DFT results

r²SCAN gives Ti4O (space group Pmmm) a crystallographic density D<sub>x</sub> of 4.88 g cm⁻³, a signed distance to the hull of all other phases (positive above) of 16 meV/atom, a cohesive energy of the solid of 5.53 eV atom⁻¹ and a DOS at E<sub>F</sub> of 0.66 per eV per atom.

r²SCAN predicts that TaBe<sub>3</sub> (space group #166) has a modulus of elasticity in shear of 151 GPa and a modulus of elasticity in tension of 349 GPa.